Computed values

Calculations on Ge in place of one Si atom in the top plane of the Si-terminated hexagonal MoSi2(10-11) surface with r²SCAN+rVV10 on rescaled rev-vdW-DF2 geometries (remark: the same calculation in rev-vdW-DF2 missed its lab check on pure metals) yield a substitution energy of Ge for Si relative to bulk Ge and bulk Si of -0.19 eV and an energy of segregation from the corresponding site 4.5 Å deep to this site (negative if favorable) of -0.84 eV.
With r²SCAN+rVV10 on rescaled rev-vdW-DF2 geometries, we obtain for Ni_Pt in the outermost atomic layer of Pt(111) (remark: the same calculation in rev-vdW-DF2 missed its lab check on pure metals) an energy of substituting an atom from ferromagnetic solid nickel for platinum, with the removed atom going to solid platinum of 0.41 eV.
With RPBE on rescaled rev-vdW-DF2 geometries, we obtain for Al in place of one Co atom 2.1 Å below the Al/Co-terminated CoAl(110) surface (remark: the same calculation in rev-vdW-DF2 missed its lab check on pure metals) a reaction energy for substituting Al for Co, consuming solid Al and forming ferromagnetic solid Co of 0.88 eV and an energy of segregation from the corresponding site 4.1 Å deep to this site (negative if favorable) of -0.76 eV.
Calculations on Hf_Ru in the outermost atomic layer of Ru(10-10) with RPBE on rescaled rev-vdW-DF2 geometries (remark: the same calculation in rev-vdW-DF2 missed its lab check on pure metals) yield a substitution energy of Hf for Ru relative to bulk Hf and bulk Ru of -1.61 eV and an energy of segregation from the corresponding site 4.6 Å deep to this site (negative if favorable) of -0.94 eV.
Calculations on Cu in place of one Ni atom 3.8 Å below the Ni-terminated δ-Ni2Si(100) surface (axes b < a < c) with RPBE on rescaled rev-vdW-DF2 geometries (remark: the same calculation in rev-vdW-DF2 missed its lab check on pure metals; the clean slab may be magnetic) yield a reaction energy for substituting Cu for Ni, consuming solid Cu and forming ferromagnetic solid Ni of 0.82 eV.
Calculations on Sn_Ir in the outermost atomic layer of Ir(100) with RPBE on rescaled rev-vdW-DF2 geometries (remark: the same calculation in rev-vdW-DF2 missed its lab check on pure metals; the real surface reconstructs, unlike this one) yield a substitution energy E_sub (Sn from solid α-Sn, Ir to solid Ir) of -1.57 eV and an energy of segregation from the corresponding site 3.8 Å deep to this site (negative if favorable) of -2.32 eV.
Calculations on Nb(110) with one Nb atom 2.2 Å below the surface replaced by In with rev-vdW-DF2 (remark: this method missed its lab check on pure metals) yield a substitutional incorporation energy (In source: gaseous InH3 minus 3/2 H2, Nb sink: crystalline Nb) of -1.77 eV and an energy of segregation from the corresponding site 4.6 Å deep to this site (negative if favorable) of 0.49 eV.
Calculations on I_Al in RhAl(110) (Al/Rh-terminated, site depth 2.2 Å) with r²SCAN+rVV10 on rescaled rev-vdW-DF2 geometries (remark: the same calculation in rev-vdW-DF2 missed its lab check on pure metals) yield a reaction energy for substituting I for Al, consuming HI(g) and yielding ½ H2(g) and Al(s) of 5.77 eV and an energy of segregation from the corresponding site 4.3 Å deep to this site (negative if favorable) of -1.11 eV.
Calculations on a single H_Si defect 4.4 Å beneath the Si-terminated t-WSi2(112) surface (H sits at the side of the vacancy, whose formation is included) with r²SCAN+rVV10 on rescaled rev-vdW-DF2 geometries (remark: the same calculation in rev-vdW-DF2 missed its lab check on pure metals) yield a substitution energy (H taken from gaseous ½ H2, Si returned to solid Si) of 2.24 eV.
Calculations on Ta-site Al in amorphous Ru37Ta37N26 (mean over sites) with RPBE on r²SCAN geometries (remark: not checked against measurements; a learned potential made the glass; only 2 sites gave a value) yield an E_f of the substitutional defect relative to bulk Al and bulk Ta of 0.79 eV.
Calculations on Ge substituting for one Si atom at a depth of 6.1 Å in Si-terminated CoSi2(111) with rev-vdW-DF2 (remark: this method missed its lab check on pure metals; the thin clean slab is slightly more stable with its upper planes slid) yield a substitution energy of Ge for Si relative to bulk Ge and bulk Si of 0.69 eV.
Calculations on Pt substituting for one Al atom at a depth of 4.0 Å in Al-terminated Al3Ta(110) with r²SCAN+rVV10 on rescaled rev-vdW-DF2 geometries (remark: the same calculation in rev-vdW-DF2 missed its lab check on pure metals) yield a substitution energy of Pt for Al relative to bulk Pt and bulk Al of 0.11 eV.
With RPBE on rescaled rev-vdW-DF2 geometries, we obtain for substitutional Cl at the Si site 2.1 Å below the Sc-terminated ScSi(010) surface (axes c < a < b) (remark: the same calculation in rev-vdW-DF2 missed its lab check on pure metals; run without spin, though it may be magnetic) a reaction energy for substituting Cl for Si, consuming HCl(g) and yielding ½ H2(g) and Si(s) of 1.28 eV.
With BEEF-vdW on rescaled rev-vdW-DF2 geometries, we obtain for I in place of one N atom 4.8 Å below the N-terminated ε-TaN(10-11) surface (remark: the same calculation in rev-vdW-DF2 missed its lab check on pure metals) a substitution energy (I taken from gaseous HI minus ½ H2, N returned to gaseous NH3 minus 3/2 H2) of 10.51 eV.
With RPBE on rescaled rev-vdW-DF2 geometries, we obtain for one Mg atom filling a single Si vacancy in the top atomic layer of the Si-terminated (011) facet of IrSi (axes b < a < c) (remark: the same calculation in rev-vdW-DF2 missed its lab check on pure metals) a substitution energy of Mg for Si relative to bulk Mg and bulk Si of 0.49 eV.
Calculations on N in place of one Ti atom in the top plane of the Ti(0001) surface (N relaxes off the site) with rev-vdW-DF2 (remark: this method missed its lab check on pure metals; magnetic, but relaxed without spin) yield a substitutional incorporation energy (N source: gaseous NH3 minus 3/2 H2, Ti sink: crystalline Ti) of -1.79 eV and an energy of segregation from the corresponding site 4.5 Å deep to this site (negative if favorable) of -1.18 eV.